First-principles data

[DD-PBE0 on HSE06 geometries] cubic C [Fd3̄m, #227], Mg-Al pair (MgC–AlC), charge 0, spin 1/2, about Cs symmetry, nucleus: C with 4 C at 1.53 to 1.55 Å, 2.43 Å from the atom with the most spin, mean of 2 alike: ¹³C isotropic hyperfine parameter a_iso = 9.95 MHz, ¹³C anisotropic hyperfine parameter b (A∥ = a + 2b) = 2.65 MHz, net unpaired spin inside the atomic Voronoi polyhedron = 0.018 electrons
[HSE06] 4H-CSi, Mg-Al pair (MgSi–AlSi), 4H polytype, charge 0, spin 3/2, on the hexagonal site of Si and the quasi-cubic site of Si, about Cs symmetry, nucleus: C with 3 Si at 1.85 Å and 1 Al at 1.99 Å, 3.03 Å from the atom with the most spin: ¹³C isotropic hyperfine parameter a_iso = 5.65 MHz, ¹³C anisotropic hyperfine parameter b (A∥ = a + 2b) = 2.48 MHz, net unpaired spin inside the atomic Voronoi polyhedron = 0.071 electrons, net s-electron spin within the atom's projector augmented-wave sphere = 0.004 electrons, integrated p spin density inside the atomic PAW sphere = 0.041 electrons